rock-salt MgO, (001)-oriented surface, 12.8 Å slab; PW91; electron affinity (EA): 1.67 eV; vs lab value: MgO (Fm-3m): electron affinity 1 eV